Q: What does DFT-r2SCAN give for walstromite (Ca2BaSi3O9) (evaluated at temperature T = 300 K)?
A: The grain-interior phonon thermal conductivity parallel to a at 100 nm grain size is 2.1 W/(m K), the κL ∥ b (within one 100 nm grain) is 1.7 W/(m K) and the phonon thermal conductivity in the c direction inside one 100 nm grain is 1.7 W/(m K).